Computed values

| crystal | space group | case | theory | remark | defect formation energy [eV] |
|---|---|---|---|---|---|
| MgSnZn2O4 | Cm, No. 8 | point defect Zn(Sn)^{0}, supercell size: 32 atoms, reference: pure elements | r2SCAN | - | -1.6 |
| AgAlSiTe4 | I-4, No. 82 | point defect V(Si)^{0}, supercell size: 35 atoms, reference: pure elements | HSE06 | doubtful: it includes the strain energy of another functional's geometry | 2.4 |
| In2Ga2PSb3 | P3m1 | neutral In-on-Sb antisite (site 3 of 3), 32-atom cell, from the pure elements | r2SCAN+rVV10 | doubtful: it includes the strain energy of another functional's geometry | 1.1 |
| L21 NbCo2Al | - | point defect V(Nb)^{0}, supercell size: 32 atoms, reference: pure elements | PET-OMat-S (machine-learned potential) | - | 2.5 |
| Y3Sc2GaN6 | Cm | neutral N vacancy (next to 1 Sc and 5 Y), 36-atom cell, from the pure elements | r2SCAN | - | 4.2 |
| CsMg2Zn2As3 | Pmmm, No. 47 | point defect He(i)^{0}, supercell size: 32 atoms, reference: pure elements | r2SCAN | - | 0.6 |
| Nb3WSi2C6 | P3m1 | neutral Si vacancy (site 1 of 2), 36-atom cell, from the pure elements | SOGGA11 | doubtful: it includes the strain energy of another functional's geometry | 4.5 |
| ordered InP0.8As0.2 | C2/m, No. 12 | point defect O(i)^{0}, supercell size: 30 atoms, reference: pure elements | PBEsol | - | -2.0 |
| CrCuAl | P4/nmm, No. 129 | point defect Al(Cu)^{0}, supercell size: 24 atoms, reference: pure elements | LDA | doubtful: it includes the strain energy of another functional's geometry | 0.2 |
| Au4In3Sn3Sb2 | Cm, No. 8 | point defect V(Sb)^{0} (site 2 of 2), supercell size: 36 atoms, reference: pure elements | PET-OMAD-S (machine-learned potential) | - | 0.1 |
| beta-LiSn | I4_1/amd, No. 141 | point defect V(Sn)^{0} (site 1 of 2), supercell of 24 atoms, under lithium-rich conditions | LDA | doubtful: it includes the strain energy of another functional's geometry | 0.6 |
| BaIr2O6 | P-31m, No. 162 | point defect V(O)^{0}, supercell size: 27 atoms, reference: pure elements | HSE06 | doubtful: it includes the strain energy of another functional's geometry | 2.6 |
| CaMg5Sc4 | P4/mmm, No. 123 | point defect V(Mg)^{0} (site 3 of 3), supercell size: 40 atoms, reference: pure elements | r2SCAN+D3(BJ)-ATM | - | 2.0 |
| TiMoSeTe3 | P3m1, No. 156 | point defect V(Te)^{0} (site 2 of 6), supercell size: 36 atoms, reference: pure elements | TM | doubtful: it includes the strain energy of another functional's geometry | 0.4 |
| ordered Ta0.5Nb0.5As0.125P0.875 | Cm, No. 8 | point defect V(Nb)^{0} (site 4 of 4), supercell size: 32 atoms, reference: pure elements | r2SCAN | - | 4.7 |
| Co2Sb3 | R-3c, No. 167 | point defect N(i)^{0}, supercell of 30 atoms, under cobalt-rich conditions | LDA | doubtful: it includes the strain energy of another functional's geometry | 1.1 |